First-principles data

## monoclinic Ta₄Ti₄W₃ [C2/m], (110) face, slab thickness = 8.9 Å
optPBE-vdW results
work function: 4.5 eV

## tetragonal EuGeLi₂S₄ [I4̄2m], (100) face, slab thickness = 16.2 Å
HISS results
ionization energy: 6.6 eV

## hexagonal CsH [P6̄m2], neutral H vacancy defect (Vac_{H}), 36-atom simulation cell
r2SCAN results
net spin moment of the cell: 1 μB
largest spin moment on one atom: 0.018 μB

## Sn6Ge7Si3 [Pm]
HSE12 results
calculated gap between filled and empty levels: 0.000 eV

## rhombohedral Ag₂Mg₄PdSn [R3̄m]
HSE06 results
density of states within about 0.4 eV of the Fermi level: 0.235 states/eV per atom

## orthorhombic BiInSe₃ [Pnma], (010) face, slab thickness = 6.1 Å
HSE06 results
calculated smallest direct gap: 2.258 eV

## monoclinic Au₂Pd₅Te [C2/m], Ag substituting for Pd (Ag_{Pd}) (next to 8 Pd and 4 Te), sublattice concentration 1/20
SOGGA results
substitution energy: 0.2 eV

## Ti5As2S [Pbam], Se substituting for S, 1 in 4
PBEsol results
substitution energy: 1.2 eV

## monoclinic Br₆K₂Ru [C2/m], neutral Br vacancy defect (Vac_{Br}) (2-fold site), relative to the pure elements, supercell of 36 atoms
HSE06 results
remark: doubtful: it includes the strain energy of another functional's geometry
formation energy: 1.2 eV

## hexagonal Ba₂CuZn [P6₃/mmc], (101̄0) face, slab thickness = 11.6 Å
r2SCAN results
remark: doubtful: the k-mesh, or the interpolation on it, may be too coarse
density of states within about 0.2 eV of the Fermi level: 0.907 states/eV per atom

## orthorhombic Cu₂Fe₃Ni₃ [Cmmm]
PBEsol results
bulk modulus: 198 GPa

## chalcopyrite As₂CdSi, Zr substituting for Cd (Zr_{Cd}), sublattice concentration 1/8
PBEsol results
substitution energy: 0.8 eV

## rhombohedral As₃Cd₂KZn₂ [R3̄m], (112̄0) face, slab thickness = 10.5 Å
HSE12 results
remark: doubtful: it includes the strain energy of another functional's geometry
surface energy: 0.5 J/m2

## monoclinic Ag₃SbSn [P2₁/m]
optB88-vdW results
density of states within about 0.4 eV of the Fermi level: 0.373 states/eV per atom

## orthorhombic MgNiSn₂ [Cmmm], (100) face, slab thickness = 9.2 Å
GAM results
remark: doubtful: it includes the strain energy of another functional's geometry
surface energy: 0.6 J/m2

## monoclinic Ba₄Br₂GeTe [P2/m]
SevenNet-l3i5 (machine-learned potential) results
formation energy: -1.5 eV/atom

## trigonal B₃InN₄ [P3m1], (112̄0) face, slab thickness = 4.1 Å
r2SCAN results
ionization energy: 5.1 eV

## tetragonal AgS₈V₄ [I4̄m2], (001) face, slab thickness = 9.6 Å
PBEsol+DMFT results
largest lasting moment of a d shell in the paramagnet: 1.213 μB
largest instantaneous moment of a d shell: 2.102 μB
mass enhancement of the quasiparticles: 2.070

## orthorhombic CFe₂PSc [Cmcm], Ti substituting for Sc (Ti_{Sc}), sublattice concentration 1/6
r2SCAN results
substitution energy: 1.0 eV

## pyrochlore Ca₂O₇Ta₂, Cu substituting for Ta (Cu_{Ta}), sublattice concentration 1/8
B3LYP results
remark: doubtful
calculated widest gap near the Fermi level: 2.379 eV
net spin moment of the cell: 0.000 μB
largest spin moment on one atom: 0.538 μB

## monoclinic BiO₄Ru [P2₁/c]
MACE-MPA-0 (machine-learned potential) results
lowest optical phonon at the zone centre (negative if imaginary): 37.80 cm⁻¹

## cubic Cr₂Rh [Fd3̄m], Mn substituting for Cr (Mn_{Cr}), sublattice concentration 1/16
r2SCAN results
substitution energy: 0.2 eV

## triclinic Mn₂Se₄Ti [P1̄]
r2SCAN results
net magnetic moment: 1.4 μB/atom

## CsCl-type AlNi, Ta substituting for Ni (Ta_{Ni}), sublattice concentration 1/16
HSE06 results
density of states within about 0.4 eV of the Fermi level: 0.348 states/eV per atom